compound  space group  system  method  formation energy [eV/atom]
vanadium rhodium oxide (VRh₂O₆)  P4₂/mnm, No. 136  -  PBE+U  -1.68
CoNiCuGa intermetallic  F-43m, No. 216  -  MACE-MPA-0 (machine-learned potential)  -0.06
Sn2AsF  Pmn21  -  rev-vdW-DF2  -0.82
Sn₅S₇Se₃  P3m1, No. 156  P3m1 order with 30% unlike pairs  PET-MAD-S 1.6+D3(BJ) (machine-learned potential)  -0.54